gaseous Ti(CF3)(OMe)3⁻, doublet, anion of: trimethoxo(trifluoromethyl)titanium by ωB97X-D3(BJ) => largest O-Ti-O angle 122 degrees